Simulation summary

According to HSE, the F_O–Hf_Al pair in alpha-Al₂O₃ [R3̄c] (charge -1, spin 1/2, about C1 symmetry, nucleus: O with 4 Al at 1.86 to 1.98 Å, 3.28 Å from the atom with the most spin) has a principal ¹⁷O hyperfine value (smallest in size) of -7.99 MHz, a principal ¹⁷O hyperfine value (middle in size) of -8.59 MHz, a principal ¹⁷O hyperfine value (largest in size) of -12.9 MHz and a core-polarization part of the isotropic ¹⁷O hyperfine coupling of 0.68 MHz.